Simulation summary

[v2-sregTM] tetragonal FeCoNi₄S₈ (space group I4̄m2), Bi-on-S substitution (BiS) (next to 1 Co and 3 Ni), sublattice concentration 1/16: N(E) within ~0.4 eV of E_F = 0.557 states/eV per atom
[r²SCAN+SOC] HfNb5C4 (space group C2/m), (100) surface, 13.2 Å film: work function Φ = 4.24 eV
[GGA-PBEsol] CrCo3 (space group Pm-3m), (111) surface, 8.0 Å film (remark: doubtful): N(E) within ~0.2 eV of E_F = 1.276 states/eV per atom, spin polarization near the Fermi level = -65.07 %, largest local magnetic moment (spin contribution) = 1.741 Bohr magnetons
[HSE06] tetragonal KNa₂CrO₄ (space group I4̄2m): N(E) within ~0.4 eV of E_F = 0.000 states/eV per atom, largest local magnetic moment (spin contribution) = 0.837 Bohr magnetons
[LDA (VWN)] hexagonal MgYZn₄ (space group P6/mmm), neutral Mg self-interstitial (Mgᵢ), cell size N_atoms = 36: N(E) within ~0.4 eV of E_F = 0.471 states/eV per atom
[r²SCAN] monoclinic InGa₂As₂Sb (space group Cm): ΔE_f = -0.35 eV/atom
[HSE06] orthorhombic Y₃Zn (space group Cmmm): volume per atom = 28.8 Å3/atom
[r²SCAN] tetragonal La₂ScPd₄Si₃ (space group P4̄m2), neutral La vacancy (VLa), cell size N_atoms = 30: average outward movement of the atoms coordinating the defect site = -0.031 Å, greatest distance moved by any host atom = 0.236 Å
[GGA-PBEsol] HfTa5W6 (space group C2/m), neutral Ta vacancy (site 2 of 3), 24-atom cell, from the pure elements: E_form = 4.90 eV
[vdW-DF3-opt2] cubic HfZrRuRh (space group F4̄3m): N(E) within ~0.4 eV of E_F = 0.773 states/eV per atom
[HSE06] tetragonal BPSe₄ (space group I4̄), neutral Se antisite on the B site (SeB), cell size N_atoms = 30 (remark: doubtful): computed width of the largest electronic gap close to E_F = 0.680 eV, net spin magnetization integrated over the cell = 1 Bohr magnetons, largest local magnetic moment (spin contribution) = 0.251 Bohr magnetons
[GGA-PBEsol] SrCo2PAs (space group I4mm), Zn substituting for Co, 1 in 10: N(E) within ~0.4 eV of E_F = 0.736 states/eV per atom, spin polarization near the Fermi level = 5.17 %, net spin magnetization integrated over the cell = 3.013 Bohr magnetons, largest local magnetic moment (spin contribution) = 0.372 Bohr magnetons